optB88-vdW//rev-vdW-DF2 gives the reaction Ru(acac)2* → Ru(CH3C(O)CHC(CH2)O)(acac)* + H* on Ru(0001) (acac: acetylacetonate) (remark: this method puts whole depositions too far uphill) a Δ_rE for separately adsorbed species of -0.61 eV. optB88-vdW//rev-vdW-DF2 predicts that the H-transfer step from adsorbed CH₃N to the Mo(110) surface, CH₃N* → CH₂N* + H* (remark: not checked against measurements) has a Δ_rE for separately adsorbed species of -0.12 eV.